Computed values

According to r2SCAN+rVV10, the band of the umbrella of GeH3 bonded to Ge (one mode per cell) at the reacting site after the step GeH4(g) → GeH3* + H* (at neighbouring atoms of two dimers in one row (bare Si and bare Ge)) on pristine Si(001)(2×1) (2.4 nm² cell) (remark: the product may have lower forms) has a band position (harmonic approximation) of 763 cm-1 and an ω_harm (D in place of H) of 548 cm-1.
According to rev-vdW-DF2, the band of the skeletal bend at Mo bonded to three N and O (mixed with the skeletal bend at C bonded to three C and N; Mo-N stretch of N bonded to C and Mo; the higher in wavenumber of 2 such; one mode per cell) at the reacting site after the step O-H* + Mo(NtBu)2(NMe2)2 → O-Mo(NtBu)2(NMe2)* + HNMe2 on (101)-oriented alpha-cristobalite SiO₂ with 4.9 Q3 Si-OH surface sites per nm² (1.6 nm² cell) (remark: such values missed their lab check in r2SCAN+rVV10; the product may have lower forms) has a band position (harmonic approximation) of 624 cm-1.